Computed values

Q: What does r²SCAN+rVV10 give for the etch reaction SnF4(s) + 2 NH3(g) → SnF4(NH3)2(g) of SnF4 (bulk) (I4/mmm)?
A: The total reaction energy per atom removed is -0.44 eV.

Q: What does ωB97M-V//r²SCAN+rVV10 give for the reaction Hf* + 4 F* + 2 HCOOH(g) → Hf vacancy + HfF2(HCOO)2(g) + 2 HF(g) at a top Hf atom (originally bonded to 6 F) on amorphous HfOF2 (1.39 nm² cell) (remark: r2SCAN+rVV10 missed its lab check on which materials etch; one site of one small amorphous model)?
A: The total reaction energy per atom removed is 3.28 eV.

Q: What does r²SCAN+rVV10 give for the reaction Cu* + 2 Cl* + Hacnac(g) → Cu vacancy + CuCl(acnac)(g) + HCl(g) (acnac = 4-iminopent-2-en-2-olate) at a top Cu atom (originally bonded to 4 Cl) on CuCl2(001) (1.67 nm² cell) (remark: this method missed its lab check on which materials etch; a lower magnetic state may exist)?
A: The total reaction energy per atom removed is 3.00 eV.

Q: What does HSE06-D3(BJ)//r²SCAN+rVV10 give for the reaction Sc* + 3 F* + 3 iPrOH(g) → Sc vacancy + Sc(OiPr)3(g) + 3 HF(g) at a top Sc atom (originally bonded to 5 F) on fivefold-coordinated site on ScF3(100) (surface unit cell of 1.62 nm²) (remark: r2SCAN+rVV10 missed its lab check on which materials etch; includes a rearrangement of the surface; the vacancy's form may be peculiar to r2SCAN+rVV10)?
A: The total reaction energy per atom removed is 7.28 eV.

Q: What does RPBE//r²SCAN+rVV10 give for the reaction Ca* + 2 F* + 2 Si(CH3)3(OCH3)(g) → Ca vacancy + Ca(OCH3)2(g) + 2 SiF(CH3)3(g) at a top Ca atom (originally bonded to 7 F) on CaF2(111) (surface unit cell of 1.52 nm²) (remark: r2SCAN+rVV10 missed its lab check on which materials etch)?
A: The total reaction energy per atom removed is 4.89 eV.

Task: estimate the ωB97M-V//r²SCAN+rVV10 result for the etch reaction LaCl3(s) + 3 Hacnac(g) → La(acnac)3(g) + 3 HCl(g) (acnac = 4-iminopent-2-en-2-olate) of bulk LaCl3 (P63/m) (remark: only r2SCAN+rVV10 has a lab check's verdict).
Answer: total reaction energy per atom removed 3.89 eV

Q: What does ωB97M-V//r²SCAN+rVV10 give for the reaction Sr* + 2 F* + en(g) → Sr vacancy + SrF2(en)(g) (en = ethylenediamine) at a top Sr atom (originally bonded to 7 F) on SrF2(111) (surface unit cell of 1.29 nm²) (remark: not checked against measurements)?
A: The total reaction energy per atom removed is 5.41 eV.

Q: What does r²SCAN+rVV10 give for the reaction Pd* + 2 Cl* + 2 H2(g) → Pd vacancy + PdH2(g) + 2 HCl(g) at a top Pd atom (originally bonded to 4 Cl) on α-phase PdCl2(110) (surface unit cell of 1.55 nm²) (remark: this method missed its lab check on which materials etch)?
A: The total reaction energy per atom removed is 5.70 eV.

Q: What does r²SCAN+rVV10 give for the reaction Zr* + 4 F* + 4 HNMe2(g) → Zr vacancy + Zr(NMe2)4(g) + 4 HF(g) at a top Zr atom (originally bonded to 6 F) on β-ZrF4(-111) (1.80 nm² cell) (remark: this method missed its lab check on which materials etch)?
A: The total reaction energy per atom removed is 7.66 eV.

Task: estimate the HSE06-D3(BJ)//r²SCAN+rVV10 result for the reaction Ga* + 3 HCl(g) + 2 THF(g) → Ga vacancy holding 3 H + GaCl3(THF)2(g) at a top Ga atom (originally bonded to 3 O) on bare β-Ga2O3(010) (1.37 nm² cell) (remark: not checked against measurements; the surface is metastable, as it has a lower form).
Answer: total reaction energy per atom removed -5.61 eV

Q: What does rev-vdW-DF2//r²SCAN+rVV10 give for the reaction Al* + 3 F* + 3 Zn(C2H5)2(g) → Al vacancy + Al(C2H5)3(g) + 3 ZnF(C2H5)(g) at a top Al atom (originally bonded to 5 F) on α-phase AlF3(11-20) (surface unit cell of 1.39 nm²) (remark: r2SCAN+rVV10 missed its lab check on which materials etch)?
A: The total reaction energy per atom removed is 5.71 eV.

Task: estimate the RPBE//r²SCAN+rVV10 result for the reaction Co* + 2 Cl* + 2 CO(g) → CoCl2(CO)2(g) at the added Co atom (originally bonded to 4 Cl) on CoCl2(10-14) with one added CoCl2 unit (surface unit cell of 1.49 nm²) (remark: not checked against measurements; another spin state is close in energy; its electronic state is in doubt).
Answer: total reaction energy per atom removed -1.33 eV

Task: estimate the r²SCAN+rVV10 result for the reaction Sn* + 4 CF3COOH(g) → Sn vacancy holding 4 H + Sn(CF3COO)4(g) at a top Sn atom (originally bonded to 5 O) on clean rutile SnO2(110) surface (surface unit cell of 1.29 nm²) (remark: this method missed its lab check on which materials etch; sensitive to the slab's thickness).
Answer: total reaction energy per atom removed -1.97 eV

Q: What does ωB97M-V//r²SCAN+rVV10 give for the reaction Cd* + 2 F* + 2 HCl(g) → Cd vacancy + CdCl2(g) + 2 HF(g) at a top Cd atom (originally bonded to 7 F) on CdF2(111) (surface unit cell of 1.50 nm²) (remark: r2SCAN+rVV10 missed its lab check on which materials etch)?
A: The total reaction energy per atom removed is 2.99 eV.

Task: estimate the rev-vdW-DF2//r²SCAN+rVV10 result for the reaction Hf* + 4 F* + 4 Zn(C2H5)2(g) → Hf vacancy + Hf(C2H5)4(g) + 4 ZnF(C2H5)(g) at a top Hf atom (originally bonded to 6 F; already out on the surface, 6.3 Å from its lattice site) on fluorinated monoclinic HfO2(-111), with 18.3 F per nm² (in a rebuilt form of the surface, 1.31 nm² cell) (remark: r2SCAN+rVV10 missed its lab check on which materials etch; the surface has many rebuilt forms, and lower ones may exist; the surface is metastable, as it has a lower form).
Answer: total reaction energy per atom removed 6.84 eV

Q: What does ωB97M-V//r²SCAN+rVV10 give for the etch reaction CuCl(s) + dmpe(g) → CuCl(dmpe)(g) (dmpe = 1,2-bis(dimethylphosphino)ethane) of bulk CuCl (F-43m) (remark: only r2SCAN+rVV10 has a lab check's verdict)?
A: The total reaction energy per atom removed is -0.10 eV.

Q: What does HSE06-D3(BJ)//r²SCAN+rVV10 give for the etch reaction MgF2(s) + 2 CH3SH(g) → Mg(SCH3)2(g) + 2 HF(g) of MgF2 (bulk) (P42/mnm) (remark: only r2SCAN+rVV10 has a lab check's verdict)?
A: The total reaction energy per atom removed is 5.44 eV.

Q: What does rev-vdW-DF2//r²SCAN+rVV10 give for the reaction In* + 3 F* + 3 SiI4(g) → In vacancy + InI3(g) + 3 SiFI3(g) at a top In atom (originally bonded to 3 O and 3 F) on fluorinated bixbyite In2O3(111), with 3.4 F per nm² (1.78 nm² cell) (remark: r2SCAN+rVV10 missed its lab check on which materials etch)?
A: The total reaction energy per atom removed is 1.27 eV.

Task: estimate the r²SCAN+rVV10 result for the reaction Cu* + 2 HCl(g) + PMe3(g) → Cu vacancy holding 2 H + CuCl2(PMe3)(g) at a top Cu atom (originally bonded to 3 O) on clean (111) surface of CuO (surface unit cell of 1.39 nm²) (remark: not checked against measurements; another spin state is close in energy; r2SCAN+rVV10 distorts this crystal's cell).
Answer: total reaction energy per atom removed -2.18 eV

Q: What does r²SCAN+rVV10 give for the reaction Fe* + 3 F* + 3 Sn(acac)2(g) → Fe vacancy + Fe(acac)3(g) + 3 SnF(acac)(g) at a top Fe atom (originally bonded to 5 F) on FeF3(01-12) at its fivefold site (1.33 nm² cell) (remark: this method missed its lab check on which materials etch; another spin state is close in energy)?
A: The total reaction energy per atom removed is 2.94 eV.

Q: What does RPBE//r²SCAN+rVV10 give for the reaction Cu* + HCl(g) + PMe3(g) → Cu vacancy holding 1 H + CuCl(PMe3)(g) at a top Cu atom (originally bonded to 1 O) on clean (111) surface of Cu2O (surface unit cell of 1.24 nm²) (remark: not checked against measurements; its electronic state is in doubt)?
A: The total reaction energy per atom removed is -1.40 eV.

Q: What does HSE06-D3(BJ)//r²SCAN+rVV10 give for the reaction Ga* + 3 F* + Hdmae(g) → Ga vacancy + GaF2(dmae)(g) + HF(g) (dmae = 2-dimethylaminoethoxide) at a top Ga atom (originally bonded to 5 F) on fivefold-coordinated site on GaF3(01-12) (surface unit cell of 2.01 nm²) (remark: r2SCAN+rVV10 missed its lab check on which materials etch)?
A: The total reaction energy per atom removed is 3.21 eV.

Q: What does r²SCAN+rVV10 give for the etch reaction ZnF2(s) + 2 Htfac(g) → Zn(tfac)2(g) + 2 HF(g) (tfac = trifluoroacetylacetonate) of bulk ZnF2 (P42/mnm)?
A: The total reaction energy per atom removed is 1.68 eV.

Task: estimate the r²SCAN+rVV10 result for the reaction Zr* + 4 F* + HBr(g) → Zr vacancy + ZrF3Br(g) + HF(g) at a top Zr atom (originally bonded to 6 F) on amorphous ZrF4 (surface unit cell of 1.39 nm²) (remark: this method missed its lab check on which materials etch; one site of one small amorphous model).
Answer: total reaction energy per atom removed 3.15 eV

Q: What does RPBE//r²SCAN+rVV10 give for the reaction Mg* + 2 HCl(g) + DME(g) → Mg vacancy holding 2 H + MgCl2(DME)(g) (DME = 1,2-dimethoxyethane) at a top Mg atom (originally bonded to 5 O) on clean (100) surface of MgO (surface unit cell of 1.41 nm²) (remark: not checked against measurements)?
A: The total reaction energy per atom removed is -0.42 eV.

Task: estimate the r²SCAN+rVV10 result for the reaction Mn* + 2 Cl* + H2O(g) → Mn vacancy + MnCl(OH)(g) + HCl(g) at a top Mn atom (originally bonded to 5 Cl) on MnCl2(10-14) (surface unit cell of 1.58 nm²) (remark: this method missed its lab check on which materials etch).
Answer: total reaction energy per atom removed 3.68 eV

Task: estimate the HSE06-D3(BJ)//r²SCAN+rVV10 result for the reaction Pb* + 2 F* + HBr(g) → Pb vacancy + PbFBr(g) + HF(g) at a top Pb atom (originally bonded to 7 F) on beta-PbF2 (111) (surface unit cell of 1.35 nm²) (remark: r2SCAN+rVV10 missed its lab check on which materials etch; may include a rearrangement of the surface; the vacancy's form may be peculiar to r2SCAN+rVV10).
Answer: total reaction energy per atom removed 2.52 eV

Q: What does rev-vdW-DF2//r²SCAN+rVV10 give for the reaction Ni* + Htfac(g) → Ni(tfac)(g) + 0.5 H2(g) (tfac = trifluoroacetylacetonate) at the added Ni atom (originally bonded to 3 Ni) on (111) surface of nickel with one adatom (surface unit cell of 1.30 nm²) (remark: not checked against measurements)?
A: The total reaction energy per atom removed is 1.34 eV.

Task: estimate the ωB97M-V//r²SCAN+rVV10 result for the reaction Ba* + 2 F* + Ga(NMe2)3(g) → Ba vacancy + BaF(NMe2)(g) + GaF(NMe2)2(g) at a top Ba atom (originally bonded to 7 F) on BaF2(111) (surface unit cell of 1.48 nm²) (remark: r2SCAN+rVV10 missed its lab check on which materials etch).
Answer: total reaction energy per atom removed 7.22 eV

Q: What does HSE06-D3(BJ)//r²SCAN+rVV10 give for the reaction Ni* + 2 HCl(g) + 2 pyridine(g) → Ni vacancy holding 2 H + NiCl2(py)2(g) (py = pyridine) at a top Ni atom (originally bonded to 5 O) on clean (100) surface of NiO (surface unit cell of 1.38 nm²) (remark: not checked against measurements; a structure isn't fully relaxed; another spin state is close in energy)?
A: The total reaction energy per atom removed is -1.92 eV.

Task: estimate the r²SCAN+rVV10 result for the reaction Ag* + Cl* + Hhfac(g) → Ag vacancy + Ag(hfac)(g) + HCl(g) at a top Ag atom (originally bonded to 4 Cl) on AgCl(100) (surface unit cell of 1.81 nm²) (remark: this method missed its lab check on which materials etch; the whole slab distorted, so it may not be the real surface).
Answer: total reaction energy per atom removed 3.38 eV